compound & space group & case & theory & V/N [A^3/atom] \\
\hline
Fe2CoNi & P4mm & +3% uniaxial strain along [110] & PET-OMat-S (machine-learned potential) & 11.6 \\
TiSn3S8 & R-3m & - & SevenNet-l3i5 (machine-learned potential) & 23.5 \\